First-principles data

compound	symmetry	case	method	DOS within ~0.2 eV of E_F [states/eV per atom]	strain energy E_s [meV/atom]	average in-plane stress (tensile positive) [GPa]
SnGe2	P-3m1	+1% biaxial strain in the (0001) plane, other dimensions held	HSE12	0.024	2.543	1.476